Computed values

a mean-field microkinetic model on rev-vdW-DF2 (worse than guessing on published processes) gives thermal ALD of Ru on Ru(10-15) from Ru(C6H6)(chd), then N2H4 (doses: 10 Pa for 2 s then 100 Pa for 10 s, with 5 s purges, chd: 1,3-cyclohexadiene) (remark: this model missed its lab check; every site acts as a step edge in the model; the precursor already loosens a ligand as it lands; the model has no sink for the precursor's carbon, so any that stays limits growth; no growth of Ru, with solid C favoured; that may be false, as this functional puts deposition too far uphill; not yet steady) a net per-cycle Ru growth at 300 °C of 0.026 atoms/nm².